W6Os7 (R-3m) (on the lattice of W6Fe7) was studied in DFT-LDA, where its density of electronic states g(E) within roughly 0.4 eV on either side of the Fermi level equals 0.640 states/eV per atom. FeRb2Br5 (I4mm) was studied in PET-OMat-S (machine-learned potential) (remark: not the ground state), where its Voigt–Reuss–Hill shear modulus equals 2.89 GPa, its E_VRH equals 7.87 GPa, its elastic stiffness constant C11 equals 14.68 GPa, its elastic stiffness constant C12 equals 7.08 GPa, its elastic stiffness constant C13 equals 6.95 GPa and its elastic stiffness constant C33 equals 12.58 GPa. NbTaAs2 (Imm2) ((001)-plane biaxial strain: +2.4%) was studied in HSE06 hybrid DFT, where its energy relative to the unstrained structure equals 20.35 meV atom⁻¹ and its average in-plane stress (tensile positive) equals 7.987 GPa. HgCsN3O6 (R3) ((0001)-plane biaxial strain: -1.5%) was studied in HSE06 hybrid DFT (remark: doubtful: two programs disagree under PBEsol), where its average electron effective mass equals 0.44 m0. Within mBEEF, AgNiBr6 (C2/m) is found to have a calculated band-gap energy of 0.00 eV. MgPb2S3 (I4/mmm) (in the unit cell of Pb2CdS3) was studied in DFT (PBEsol), where its harmonic mean of the directional hole effective masses equals 0.231 m0. InIrCa (Pnma) was studied in MACE-MPA-0 (machine-learned potential), where its lowest zone-center optical phonon frequency (negative if imaginary) equals 51.41 cm⁻¹. Within PET-OMAD-S (machine-learned potential), ZnHgCd4Te6 (P3m1) is found to have a lowest zone-center optical phonon frequency (negative if imaginary) of 16.26 cm⁻¹. PtSn2HfSe8 (P2/m) was studied in vdW-DF2, where its heat of formation equals -0.52 eV/atom. Within r2SCAN meta-GGA, ZnPbHg4S2Se4 (Cm) is found to have a V/N of 28.3 Å3/atom. Within PET-OMAD-S (machine-learned potential), Ag3Au2 (Immm) is found to have a heat of formation of -0.05 eV/atom. Within r2SCAN meta-GGA, RbCN (Pmmn) is found to have a heat of formation of -0.41 eV/atom. Measurements on RbCN (Fm-3m) find a formation enthalpy of -117 kJ/mol (298.15 K). Within PET-MAD-S 1.6+D3(BJ) (machine-learned potential), C10H18Br2N4Te2Sn (P-1) is found to have a heat of formation of -0.14 eV/atom. Within DFT (PBEsol), Ti6CSe2 (C2/m) is found to have a density of electronic states g(E) within roughly 0.2 eV on either side of the Fermi level of 0.689 states/eV per atom. Within BLYP, Ir2V3 (P4/mmm) is found to have a heat of formation of -0.43 eV/atom. Ni3Ir8 (C2/m) (under 7.5 GPa) was studied in SOGGA11, where its density of electronic states g(E) within roughly 0.4 eV on either side of the Fermi level equals 1.220 states/eV per atom. Within r2SCAN meta-GGA, CdBa2As2 (Ibam) (sheared by +4.5% between the [001] and [010] axes) is found to have a calculated minimum vertical band gap of 1.173 eV. Within HISS+SOC, B2 ZnO (remark: doubtful) is found to have a calculated minimum vertical band gap of 3.175 eV. Experimentally, ZnO (P63mc) has a band gap of 3.4 eV (298 K). Ga2Co2Se5 (P-3m1) (under 3 GPa) was studied in DFT-LDA (remark: doubtful), where its density of electronic states g(E) within roughly 0.2 eV on either side of the Fermi level equals 0.518 states/eV per atom. RbKCu2C4 (P-4m2) (at 4 GPa) was studied in DD-r2SCANH, where its calculated band-gap energy equals 3.35 eV. AlGa6N3As4 (Imm2) was studied in PET-MAD-S 1.6 (machine-learned potential), where its heat of formation equals -0.28 eV/atom. Within HSE06 hybrid DFT, V2Ti2C3N (R-3m) is found to have a heat of formation of -1.02 eV/atom. Within r2SCAN meta-GGA, MnGe3SSe3 (Cm) (remark: not the ground state) is found to have a lowest zone-center optical phonon frequency (negative if imaginary) of -58.67 cm⁻¹. Within r2SCAN+D3(BJ), CTe2 (Pbcn) ((001)-plane biaxial strain: -0.8%) is found to have a V/N of 34.6 Å3/atom.